DFT results

clean MgO(100), B atom (bonded to 3 F, and to O of the surface) of intact adsorbed BF3, coverage 0.71 per nm²
functional: r2SCAN+rVV10
smallest bond length d(B–F): 1.38 Å
maximum B–F bond length: 1.43 Å
B–O bond length to the surface: 1.46 Å
perpendicular height above the outermost heavy atom of the adsorbate-free substrate: 1.6 Å